Simulation summary

We ran r²SCAN on Ag2HgGeSSe3 (space group Cm) (+0.5% biaxial strain in the (001) plane) (remark: without LO-TO splitting) and found that its top optical phonon is 353 cm-1.

We ran r²SCAN on Pb₂SbI (space group R3̄m) (remark: without LO-TO splitting) and found that its top optical phonon is 108 cm-1.

When zinc-blende AlP (space group F-43m) (-1.5% biaxial strain in the (111) plane) is calculated with r²SCAN (remark: without LO-TO splitting), the top optical phonon is 453 cm-1. Experiment gives unstrained AlP (F-43m) a zone-centre TO phonon of 13.2 THz, or 440.3 cm⁻¹.

We ran r²SCAN on MgCdIn₄O₈ (space group F4̄3m) (remark: without LO-TO splitting) and found that its top optical phonon is 627 cm-1.